Simulation summary

Calculations on W_Hf near the a-HfO2/monolayer WSe2 interface (3.4 Å into the amorphous HfO2 from interface 1, at a site bonded to 6 O) with TASK (remark: one site in one model; one charge is only metastable; the glass itself may hold the carrier; the same calculation in HSE06 missed its lab check) yield a transition level above valence band of monolayer WSe2 (-1/-2) of 2.34 eV.
With r2SCAN+rVV10, we obtain for an O vacancy near the interface of amorphous Al2O3 on monolayer WSe2 (4.3 Å into the amorphous Al2O3 from interface 2, at a site bonded to 3 Al) (remark: one site in one model; one charge is only metastable; includes a wider rearrangement of the stack; the defect moves or rebonds away from this site; not converged with the cell's size; a lower structure may be missing; the same calculation in HSE06 missed its lab check) a transition level above valence band of monolayer WSe2 (+2/+1) of 2.63 eV.